DFT results

One He atom captured by the Si monovacancy in vanadium disilicide (space group P6222, #180) (He adjacent to 7 Si and 5 V) was studied in r²SCAN+rVV10 on rescaled r²SCAN geometries (remark: not checked against measurements), where its binding energy of interstitial helium to the vacancy excluding ZPE (positive for attraction) equals 3.24 eV and its vacancy trap binding energy for the helium interstitial (attraction positive, r2SCAN ZPVE included) equals 3.28 eV.